At the r2SCAN+rVV10 level, BaCaZnP2 (Cmc21) (at 600 K) shows a cutoff frequency for 50% of the phonon heat transport in 100 nm grains of 51 1/cm and a cutoff frequency for 90% of the phonon heat transport in 100 nm grains of 138 1/cm.

At the r2SCAN+rVV10 level, Cu2MnGaTe4 (I-42m) (at 300 K) shows a cutoff frequency for 50% of the phonon heat transport in 100 nm grains of 41 1/cm and a cutoff frequency for 90% of the phonon heat transport in 100 nm grains of 91 1/cm.